Relaxed structures from a DFT study of B on Al's site at the Al core of the 90° Shockley partial in AlAs (F-43m)

They can include metastable forms and reference structures, such as a clean host or a free molecule. Learned potentials proposed many of the starting structures, and made any amorphous part.

The defect in the dipole's cell (Al287As288B, charge -2), relaxed in r2SCAN:
576
Lattice="19.6482 -19.728 0.0167 22.0094 19.728 -0.0284 0 0 16.0645" pbc="T T T"
As 22.631 -13.559 0.009
Al 18.002 -12.734 0.011
As 10.985 -10.277 0.02
As 17.977 -10.27 0.012
As 24.898 -10.248 0.006
Al 20.301 -9.449 0.011
As 20.341 -6.988 0.016
As 27.231 -7 0.013
Al 22.662 -6.158 0.012
Al 29.54 -6.206 0.028
Al 8.627 -6.101 0.02
Al 15.716 -6.15 0.005
As 29.592 -3.758 0.035
As 15.847 -3.693 0.005
As 22.782 -3.7 0.019
As 8.544 -3.634 0.02
Al 3.825 -2.858 0.006
Al 18.209 -2.874 0.012
Al 25.105 -2.859 0.004
As 18.565 -0.431 0.007
As 25.421 -0.411 0.012
Al 1.134 0.418 0.003
Al 7.958 0.417 0.01
Al 20.888 0.418 -0.002
As 28.188 2.835 0.011
As 35.475 2.836 0.006
As 21.188 2.871 0.007
Al 16.672 3.745 -0.001
Al 23.523 3.707 0.006
As 30.639 6.086 0.024
As 16.746 6.186 0.005
As 23.634 6.171 0.005
Al 19.043 6.996 0.001
Al 25.967 6.991 0.01
Al 32.974 6.951 -0.007
As 19.065 9.448 0.001
As 26.003 9.46 0.001
Al 14.453 10.211 0.017
Al 21.365 10.282 -0.006
Al 28.333 10.287 0.006
As 21.327 12.742 -0.016
As 28.314 12.759 -0.008
Al 16.721 13.483 -0.011
Al 23.634 13.571 -0.015
Al 18.891 16.827 -0.024
As 3.484 -0.406 0.053
Al 30.593 3.581 0.06
As 14.432 12.655 0.05
Al 31.904 -3.03 0.186
Al 13.985 0.594 0.251
As 32.411 -0.62 0.655
Al 11.62 0.597 1.246
As 34.729 -0.614 1.732
As 12.239 -3.541 1.827
Al 12.186 -6.035 1.942
As 10.955 2.914 1.886
Al 8.721 6.987 1.938
As 16.984 -16.841 2.007
Al 19.294 -16.014 2.015
As 19.174 -13.556 2.017
As 26.063 -13.524 1.992
Al 14.469 -12.764 2.018
Al 21.485 -12.734 2.018
As 14.471 -10.277 2.016
As 21.452 -10.275 2.018
As 28.342 -10.297 1.991
Al 30.655 -9.53 2.008
Al 9.827 -9.399 2.029
Al 16.809 -9.448 2.022
Al 23.759 -9.444 2.018
As 30.646 -7.1 2.016
As 16.852 -6.978 2.03
As 23.79 -6.989 2.021
As 9.844 -6.901 2.024
Al 19.192 -6.161 2.026
Al 26.102 -6.175 2.016
As 5.044 -3.663 2.023
As 19.32 -3.699 2.037
As 26.189 -3.718 2.017
Al 35.146 -3.037 1.992
Al 21.661 -2.863 2.026
Al 28.5 -2.92 2.025
Al 14.688 -2.817 1.992
As 28.761 -0.459 1.961
As 21.957 -0.41 2.035
Al 4.684 0.426 2.046
Al 17.531 0.402 2.048
Al 24.297 0.434 2.002
Al 39.371 0.435 1.973
As 4.223 2.867 2
As 17.755 2.862 2.01
As 24.669 2.883 2.022
Al 34.182 3.577 2.003
Al 20.06 3.699 2.018
Al 27.043 3.684 2.019
Al 6.48 3.759 1.971
Al 13.221 3.78 1.963
As 34.139 6.081 1.998
As 13.288 6.218 2
As 20.173 6.159 2.011
As 27.13 6.158 2.021
Al 15.597 6.977 2.012
Al 22.484 6.997 2.012
Al 29.482 6.953 2.033
As 15.612 9.419 2.021
As 29.514 9.447 2.014
As 22.522 9.461 2.005
Al 17.907 10.247 2.011
Al 24.84 10.293 2.007
As 17.875 12.698 2.005
As 24.816 12.759 1.997
Al 20.163 13.545 1.996
Al 27.138 13.6 2.001
As 20.056 16.002 1.981
Al 22.34 16.849 1.981
As 22.039 19.307 1.985
Al 32.939 -6.314 2.102
Al 7.371 -2.786 2.063
As 15.255 -0.426 2.083
As 31.745 2.765 2.12
As 32.896 -3.884 2.219
As 7.08 -0.335 2.17
Al 31.023 0.387 2.399
As 11.748 -0.377 3.613
Al 35.756 0.41 3.829
Al 11.196 -2.751 3.917
As 38.15 -0.419 3.907
Al 27.69 0.405 3.947
Al 9.861 3.775 3.925
As 20.446 -16.852 4.024
Al 22.744 -16.024 4.03
As 15.675 -13.562 4.023
As 22.632 -13.568 4.024
Al 18.003 -12.74 4.025
Al 24.929 -12.74 4.019
As 10.987 -10.27 4.033
As 17.978 -10.276 4.026
As 24.887 -10.29 4.022
Al 20.302 -9.454 4.027
Al 27.195 -9.5 4.004
Al 13.31 -9.39 4.013
As 27.189 -7.061 4.019
As 20.342 -6.993 4.03
As 13.329 -6.894 3.991
Al 29.506 -6.34 4.024
Al 22.662 -6.161 4.029
Al 15.692 -6.118 4.036
Al 8.685 -6.007 4.036
As 29.485 -3.924 4.014
As 36.295 -3.773 4.018
As 15.789 -3.652 4.048
As 22.782 -3.703 4.032
As 8.715 -3.493 4.044
Al 3.809 -2.871 4.025
Al 18.174 -2.855 4.042
Al 25.103 -2.876 4.024
As 3.483 -0.417 4.015
As 25.374 -0.418 4.021
Al 1.159 0.424 4.002
Al 14.047 0.389 4.04
As 28.198 2.84 4.048
As 14.309 2.859 3.964
As 21.188 2.875 4.031
As 35.455 2.856 3.986
As 7.558 3.01 4
Al 16.611 3.676 4.01
Al 23.52 3.714 4.027
Al 37.794 3.699 3.979
As 16.719 6.134 4.017
As 9.856 6.22 3.951
As 23.639 6.18 4.022
Al 12.155 7.007 4.006
Al 19.022 6.965 4.019
Al 25.972 7.006 4.023
Al 32.983 6.961 4.011
As 12.151 9.443 4.017
As 19.056 9.422 4.014
As 26.019 9.48 4.015
Al 14.468 10.197 4.036
Al 21.357 10.266 4.014
Al 28.353 10.322 4.014
As 21.324 12.726 4.004
As 28.361 12.81 4.005
Al 16.727 13.499 4.016
Al 23.629 13.56 4.004
As 23.515 16.018 3.992
Al 18.891 16.852 3.972
As 18.532 -0.41 4.115
Al 20.872 0.421 4.07
Al 30.616 3.617 4.121
As 30.641 6.109 4.067
As 14.458 12.629 4.066
Al 31.706 -3.055 4.217
Al 8.049 0.614 4.293
As 31.178 -0.634 4.725
Al 10.372 0.608 5.382
As 28.898 -0.615 5.819
As 34.848 -0.482 5.86
Al 39.322 0.42 5.935
As 10.975 2.944 5.918
As 16.962 -16.852 6.02
Al 19.282 -16.028 6.033
As 19.168 -13.566 6.035
As 26.063 -13.525 6.042
Al 14.506 -12.715 6.031
Al 21.482 -12.746 6.037
As 21.448 -10.285 6.036
As 28.34 -10.276 6.018
As 14.484 -10.236 6.024
Al 23.757 -9.458 6.032
Al 30.651 -9.502 6.044
Al 9.826 -9.398 6.042
Al 16.823 -9.435 6.033
As 16.865 -6.972 6.032
As 23.781 -7.004 6.037
As 9.839 -6.904 6.043
Al 19.203 -6.157 6.038
Al 26.095 -6.212 6.034
Al 12.184 -6.049 6.024
As 26.165 -3.76 6.038
As 5.016 -3.7 6.028
As 19.335 -3.7 6.039
As 12.238 -3.561 6.022
Al 28.48 -3.037 6.02
Al 21.678 -2.865 6.045
Al 35.134 -2.946 6.005
Al 7.329 -2.81 6.039
Al 24.339 0.438 6.048
As 4.217 2.873 6.028
As 17.723 2.859 6.032
As 24.666 2.889 6.039
Al 13.261 3.726 5.983
Al 20.043 3.689 6.035
Al 27.027 3.701 6.034
Al 34.273 3.691 6.031
Al 6.487 3.755 6.035
As 13.288 6.177 6.006
As 20.164 6.153 6.031
As 27.125 6.17 6.034
As 34.194 6.163 6.016
Al 8.715 7.009 5.972
Al 15.595 6.958 6.026
Al 22.479 6.988 6.031
As 15.617 9.399 6.037
As 22.517 9.451 6.025
As 29.507 9.471 6.029
Al 17.911 10.236 6.022
Al 24.835 10.278 6.024
As 17.886 12.686 6.013
As 24.804 12.741 6.014
Al 20.166 13.555 6.008
Al 27.124 13.573 6.011
As 20.054 16.019 5.985
Al 22.341 16.861 5.996
As 22.039 19.322 5.979
As 30.644 -7.067 6.055
Al 32.951 -6.31 6.081
As 32.92 -3.876 6.136
Al 14.648 -2.788 6.075
As 6.763 -0.413 6.13
As 22.011 -0.415 6.061
Al 4.493 0.412 6.076
Al 17.324 0.416 6.105
As 31.942 2.831 6.129
Al 29.47 6.99 6.05
As 14.921 -0.337 6.218
Al 32.617 0.438 6.367
As 10.249 -0.378 7.699
Al 10.84 -2.759 7.944
Al 35.961 0.382 7.851
Al 9.87 3.779 7.926
As 20.439 -16.853 8.047
As 15.677 -13.557 8.04
As 22.637 -13.563 8.047
Al 18.003 -12.735 8.044
Al 24.929 -12.707 8.044
As 17.979 -10.269 8.043
As 24.903 -10.256 8.043
Al 27.213 -9.453 8.031
Al 13.318 -9.406 8.041
Al 20.304 -9.448 8.044
As 20.348 -6.985 8.048
As 27.235 -7.001 8.046
As 13.355 -6.922 8.027
Al 22.671 -6.155 8.049
Al 15.714 -6.139 8.043
As 36.291 -3.799 7.995
As 15.843 -3.683 8.041
Al 3.827 -2.853 8.048
As 25.563 -0.415 7.985
As 38.278 -0.433 7.966
Al 27.956 0.413 7.988
As 35.47 2.825 8.021
As 7.627 2.87 8.01
As 21.184 2.872 8.046
As 28.241 2.863 8.014
As 14.38 2.997 8.024
Al 16.666 3.745 8.044
Al 37.789 3.701 8.012
As 30.647 6.131 8.048
As 9.849 6.219 7.978
As 16.746 6.188 8.043
As 23.632 6.169 8.043
Al 12.156 6.99 8.013
Al 19.043 6.999 8.039
Al 25.966 6.984 8.049
Al 32.988 6.974 8.031
As 12.151 9.428 8.03
As 19.065 9.453 8.038
As 26.001 9.453 8.037
Al 14.465 10.195 8.042
Al 21.366 10.286 8.031
Al 28.328 10.283 8.044
As 21.328 12.747 8.022
As 28.305 12.751 8.028
Al 16.727 13.484 8.012
Al 23.635 13.575 8.021
As 23.525 16.035 8.009
Al 18.892 16.831 7.996
Al 22.74 -16.027 8.053
As 10.989 -10.259 8.053
Al 29.548 -6.21 8.064
Al 8.615 -6.112 8.056
As 8.527 -3.654 8.063
As 22.806 -3.693 8.051
As 29.608 -3.75 8.062
Al 18.207 -2.867 8.054
Al 25.139 -2.863 8.053
As 3.484 -0.403 8.138
As 18.544 -0.422 8.061
Al 1.13 0.418 8.062
Al 7.951 0.392 8.104
Al 20.885 0.418 8.057
Al 30.637 3.645 8.094
Al 23.521 3.706 8.05
As 14.45 12.627 8.062
Al 31.936 -3.031 8.196
Al 13.911 0.607 8.354
As 32.487 -0.622 8.583
Al 11.586 0.631 9.511
As 34.785 -0.625 9.732
As 12.238 -3.502 9.935
As 10.949 2.98 9.938
As 16.969 -16.848 10.043
As 26.073 -13.541 10.038
Al 21.483 -12.733 10.05
As 14.475 -10.275 10.046
As 21.457 -10.273 10.05
As 28.337 -10.277 10.039
Al 12.183 -6.012 10.01
Al 35.144 -3.053 10.016
Al 14.695 -2.819 10.038
As 22.047 -0.409 10.05
Al 24.428 0.415 10.035
Al 39.31 0.422 10.014
As 4.243 2.867 10.041
As 24.698 2.873 10.044
Al 34.174 3.57 10.035
Al 6.511 3.734 10.009
Al 13.223 3.806 10.004
As 27.144 6.142 10.048
As 34.148 6.08 10.027
As 13.292 6.238 10.04
As 20.17 6.161 10.049
Al 8.716 7.011 9.995
Al 15.602 6.987 10.049
Al 22.483 6.998 10.05
As 22.522 9.464 10.041
As 29.517 9.45 10.05
Al 17.905 10.258 10.045
Al 24.841 10.295 10.042
As 17.867 12.71 10.041
As 24.818 12.763 10.032
Al 20.155 13.554 10.03
Al 27.141 13.608 10.037
As 20.04 16.011 10.015
Al 22.326 16.854 10.014
As 21.993 19.308 10.018
Al 19.281 -16.018 10.051
As 19.171 -13.558 10.05
Al 14.471 -12.764 10.05
Al 30.647 -9.509 10.054
Al 9.831 -9.396 10.068
Al 16.813 -9.447 10.053
Al 23.766 -9.437 10.051
As 30.635 -7.076 10.07
As 16.861 -6.976 10.059
As 23.805 -6.982 10.054
As 9.846 -6.897 10.06
Al 32.95 -6.356 10.103
Al 19.202 -6.158 10.058
Al 26.118 -6.16 10.055
As 5.052 -3.651 10.061
As 19.344 -3.696 10.065
As 26.232 -3.703 10.061
Al 21.691 -2.858 10.061
Al 28.554 -2.898 10.085
Al 7.377 -2.754 10.107
As 28.865 -0.443 10.057
Al 4.732 0.428 10.125
Al 17.496 0.402 10.103
As 31.751 2.804 10.121
As 17.75 2.861 10.052
Al 20.057 3.7 10.056
Al 27.073 3.662 10.064
Al 29.49 6.957 10.076
As 15.613 9.428 10.061
As 32.922 -3.956 10.187
As 15.204 -0.424 10.161
As 7.158 -0.296 10.318
Al 31.156 0.392 10.339
As 11.568 -0.231 11.947
Al 35.63 0.343 11.919
Al 24.933 -12.726 12.049
Al 27.204 -9.457 12.049
Al 13.312 -9.4 12.046
As 13.339 -6.905 12.028
Al 11.15 -2.679 12.006
As 3.461 -0.415 12.044
As 38.095 -0.417 11.958
Al 1.133 0.424 12.028
As 35.417 2.815 12.024
As 14.305 2.861 11.994
As 7.593 2.986 12.049
Al 16.608 3.68 12.049
Al 37.755 3.67 12.015
Al 9.869 3.801 11.976
As 9.862 6.238 12.004
As 23.647 6.172 12.049
Al 32.986 6.949 12.047
Al 12.158 7.016 12.049
As 19.05 9.427 12.049
As 26.023 9.474 12.044
Al 21.352 10.271 12.048
As 21.317 12.731 12.037
As 28.363 12.808 12.04
Al 23.623 13.563 12.036
As 23.506 16.022 12.023
Al 18.869 16.867 12.01
As 20.446 -16.848 12.054
Al 22.746 -16.016 12.057
As 15.664 -13.583 12.053
As 22.634 -13.557 12.056
Al 17.991 -12.749 12.056
As 10.991 -10.279 12.067
As 17.979 -10.282 12.057
As 24.9 -10.271 12.055
Al 20.303 -9.454 12.058
As 20.354 -6.992 12.06
As 27.219 -7.012 12.063
Al 22.675 -6.152 12.062
Al 29.526 -6.221 12.076
Al 15.702 -6.128 12.067
Al 8.686 -6.012 12.073
As 29.562 -3.789 12.102
As 36.273 -3.762 12.067
As 15.81 -3.664 12.076
As 22.816 -3.695 12.064
As 8.707 -3.502 12.085
Al 3.802 -2.867 12.056
Al 18.191 -2.859 12.067
Al 25.147 -2.857 12.08
As 32.278 -0.625 12.144
As 18.569 -0.417 12.125
As 25.501 -0.413 12.07
Al 13.979 0.406 12.119
Al 20.912 0.417 12.072
As 28.218 2.832 12.091
As 21.204 2.872 12.055
Al 23.54 3.703 12.054
As 16.712 6.137 12.056
As 30.648 6.098 12.1
Al 19.017 6.969 12.054
Al 25.981 6.997 12.051
As 12.151 9.451 12.055
Al 14.465 10.21 12.078
Al 28.355 10.319 12.051
As 14.446 12.64 12.107
Al 16.713 13.514 12.054
Al 31.843 -2.967 12.162
Al 27.887 0.358 12.182
Al 30.619 3.599 12.158
Al 8.306 0.666 12.5
B 10.331 0.682 13.431
As 10.903 2.713 13.895
As 12.26 -3.571 14.033
Al 39.296 0.41 13.964
Al 13.193 3.632 14.01
As 13.254 6.108 14.035
Al 8.715 7.019 14.016
As 17.87 12.681 14.048
As 24.806 12.743 14.042
Al 20.152 13.554 14.041
Al 27.126 13.576 14.042
As 20.039 16.017 14.019
Al 22.327 16.86 14.027
As 22.018 19.32 14.007
As 16.95 -16.857 14.052
Al 19.27 -16.029 14.059
As 19.164 -13.565 14.066
As 26.063 -13.515 14.07
Al 14.491 -12.742 14.06
Al 21.478 -12.739 14.065
As 14.483 -10.262 14.051
As 21.451 -10.276 14.067
As 28.342 -10.266 14.056
Al 30.65 -9.482 14.075
Al 9.829 -9.406 14.075
Al 16.82 -9.448 14.063
Al 23.761 -9.439 14.061
As 16.869 -6.985 14.062
As 23.799 -6.983 14.071
As 30.645 -7.047 14.086
As 9.845 -6.909 14.075
Al 32.946 -6.267 14.125
Al 19.205 -6.164 14.066
Al 26.114 -6.159 14.072
Al 12.191 -6.059 14.054
As 5.016 -3.696 14.056
As 19.341 -3.707 14.065
As 26.233 -3.71 14.088
Al 21.682 -2.868 14.066
Al 35.13 -2.909 14.071
Al 7.329 -2.807 14.069
Al 14.67 -2.798 14.098
Al 28.532 -2.812 14.096
As 29.115 -0.455 14.121
As 34.868 -0.459 14.062
As 6.794 -0.405 14.114
As 22.022 -0.42 14.07
Al 4.515 0.43 14.069
Al 17.368 0.411 14.112
Al 24.35 0.424 14.056
As 4.224 2.887 14.052
As 17.736 2.858 14.057
As 24.676 2.881 14.067
Al 34.231 3.633 14.068
Al 20.055 3.688 14.057
Al 27.04 3.698 14.075
Al 6.496 3.766 14.06
As 34.18 6.122 14.053
As 20.169 6.152 14.058
As 27.128 6.169 14.066
Al 15.562 6.933 14.063
Al 22.484 6.986 14.056
Al 29.476 6.973 14.086
As 15.597 9.386 14.079
As 22.519 9.451 14.052
As 29.511 9.46 14.063
Al 17.895 10.228 14.056
Al 24.837 10.279 14.051
As 32.911 -3.839 14.179
As 14.982 -0.352 14.218
As 31.899 2.761 14.168
Al 32.441 0.315 14.325
As 10.229 -0.298 15.421
Al 10.845 -2.701 15.888
Al 27.785 0.37 15.946
Al 9.874 3.698 15.925
As 13.364 -6.953 16.043
As 36.289 -3.802 16.045
As 38.31 -0.435 16.033
Al 36.008 0.403 15.973
As 7.601 2.88 16.047
As 14.387 2.995 16.042
Al 37.789 3.709 16.046
As 9.856 6.159 15.989
Al 12.15 6.967 16.035
As 12.15 9.41 16.048
As 23.523 16.031 16.035
As 20.437 -16.854 16.068
Al 22.734 -16.022 16.074
As 15.677 -13.554 16.073
Al 24.919 -12.696 16.066
Al 13.317 -9.431 16.064
Al 27.21 -9.448 16.063
